DFT results

1. Cu2InAlO4 in P2/m: PBEsol theoretical minimum direct band gap 1.160 eV
2. Mg4TeSSe2 in Pm: PBEsol theoretical minimum direct band gap 1.797 eV